Simulation summary

We ran DFT-LDA on Ga8P7N [Fm-3m] and found that its near-Fermi-level density of states (DOS, window half-width ≈ 0.4 eV) is 0.433 states/eV per atom.
When NbV [Cmmm] is calculated with LDA (VWN), the near-Fermi-level density of states (DOS, window half-width ≈ 0.2 eV) is 1.592 states/eV per atom and the average Fermi velocity is 4.033 10⁵ m/s.